{"compound": "α-cristobalite SiO2(101) with 2.4 OSiMe3 and 2.4 OH per nm²", "system": "C atom (in C4H8O; bonded to H, O and C, and to C of the surface) of reacted butanal (turned into C5H11O (with CH3 from the slab, on Si)), coverage 0.61 per nm²", "method": "r2SCAN+rVV10", "remark": "one of several forms of this termination; other products may be lower", "r(C-H) [Å]": 1.10, "r(C-O) [Å]": 1.43, "d(C–C) [Å]": 1.52, "distance from C to the surface C atom it is bonded to [Å]": 1.52, "z coordinate relative to the highest non-hydrogen atom of the slab without adsorbate [Å]": 0.0}
{"compound": "bare Cu(111)", "system": "C atom (bonded to 2 H and C, and to Cu of the surface; one of 2 alike) of intact adsorbed C2H4, coverage 1.14 per nm²", "method": "r2SCAN+rVV10", "r(C-H) [Å]": 1.08, "d(C–C) [Å]": 1.38, "distance from adsorbate C to the bonded surface Cu atom [Å]": 2.19, "z coordinate relative to the highest non-hydrogen atom of the slab without adsorbate [Å]": 2.3}
{"compound": "surface-hydroxylated (0001) α-Al2O3 (areal density of bridging OH = 15.3 nm⁻²)", "system": "C atom (in C2H6Ga; bonded to 3 H and Ga; one of 2 alike) of the adsorbed product of the step O-H* + GaMe3 → O-GaMe2* + CH4, coverage 0.73 per nm²", "method": "r2SCAN+rVV10", "remark": "the product may have lower forms", "r(C-H) [Å]": 1.09, "r(C-Ga) [Å]": 2.00, "z coordinate relative to the highest non-hydrogen atom of the slab without adsorbate [Å]": 2.7}
{"compound": "a-InGaZnO4 (6.9 OH/nm²)", "system": "C atom (bonded to 3 H and C) of intact adsorbed EtSH, coverage 0.86 per nm²", "method": "r2SCAN+rVV10", "remark": "one small patch, and a learned potential made the glass; the surface is metastable, as it has a lower form", "r(C-H) [Å]": 1.09, "d(C–C) [Å]": 1.52, "z coordinate relative to the highest non-hydrogen atom of the slab without adsorbate [Å]": 1.7}
{"compound": "bare (001) surface of monoclinic HfO2", "system": "C atom (bonded to H and 2 C; one of 3 alike) of intact adsorbed pyridine, coverage 0.95 per nm²", "method": "r2SCAN+rVV10", "remark": "the surface is metastable, as it has a lower form; a bond of the surface opens", "r(C-H) [Å]": 1.08, "smallest bonded C–C distance [Å]": 1.38, "largest bond length d(C–C) [Å]": 1.39, "z coordinate relative to the highest non-hydrogen atom of the slab without adsorbate [Å]": 2.8}
{"compound": "Ge(100)-2×1 surface saturated with H–Ge–Ge–SH dimers, all oriented the same way within a row", "system": "C atom (in C3H9Si; bonded to 3 H and Si; one of 3 alike) of the adsorbed product of the step S-H* + SiMe3(NMe2) → S-SiMe3* + HNMe2, coverage 0.78 per nm²", "method": "r2SCAN+rVV10", "remark": "the product may have lower forms", "r(C-H) [Å]": 1.09, "r(C-Si) [Å]": 1.87, "z coordinate relative to the highest non-hydrogen atom of the slab without adsorbate [Å]": 1.3}
{"compound": "Ir(111), with a quarter layer of O in fcc hollows (2×2)", "system": "C atom (in CH; bonded to H, and to O and Ir of the surface) of reacted CH2 (split into CH (on Ir and O) and H (on Ir)), coverage 0.98 per nm²", "method": "r2SCAN+rVV10", "remark": "other products may be lower", "r(C-H) [Å]": 1.10, "distance from adsorbate C to the bonded surface O atom [Å]": 1.25, "distance from adsorbate C to the bonded surface Ir atom [Å]": 1.96, "z coordinate relative to the highest non-hydrogen atom of the slab without adsorbate [Å]": 0.7}
{"compound": "bare W(110)", "system": "C atom (bonded to 3 H and Si; one of 5 alike) of intact adsorbed SiMe3(NHSiMe3), coverage 0.88 per nm²", "method": "r2SCAN+rVV10", "remark": "at best metastable, as a reacted form is lower", "r(C-H) [Å]": 1.09, "r(C-Si) [Å]": 1.88, "z coordinate relative to the highest non-hydrogen atom of the slab without adsorbate [Å]": 5.4}
{"compound": "ordered Hf0.5Zr0.5O2", "space_group": "#7", "system": "carbon at the oxygen position paired with hydrogen in an interstitial position (C_O–H_i), polar orthorhombic phase, Hf and Zr in alternate (001) planes, charge +3, at a 3-fold site of O, C1 symmetry", "method": "PBEsol at r2SCAN's lattice", "remark": "the structure may be metastable in r2SCAN", "d(C–H) at the defect [Å]": 1.113}
{"compound": "bare (110)-oriented molybdenum surface", "system": "C atom (bonded to H and 2 C, and to Mo of the surface; C-C 1.44 to 1.47 Å, C-surface Mo 2.46 Å) of intact adsorbed thiophene, coverage 0.89 per nm²", "method": "r2SCAN+rVV10", "remark": "at best metastable, as a reacted form is lower", "r(C-H) [Å]": 1.09, "z coordinate relative to the highest non-hydrogen atom of the slab without adsorbate [Å]": 2.1}
{"compound": "bare (0001)-oriented ruthenium surface", "system": "C atom (bonded to H and 2 C, and to Ru of the surface; one of 3 alike) of intact adsorbed benzene, coverage 0.99 per nm²", "method": "r2SCAN+rVV10", "r(C-H) [Å]": 1.08, "d(C–C) [Å]": 1.44, "distance from adsorbate C to the bonded surface Ru atom [Å]": 2.15, "z coordinate relative to the highest non-hydrogen atom of the slab without adsorbate [Å]": 2.2}
{"compound": "clean GaAs(110)", "system": "C atom (bonded to 3 H and C) of intact adsorbed EtSH, coverage 0.74 per nm²", "method": "r2SCAN+rVV10", "r(C-H) [Å]": 1.09, "d(C–C) [Å]": 1.52, "z coordinate relative to the highest non-hydrogen atom of the slab without adsorbate [Å]": 3.4}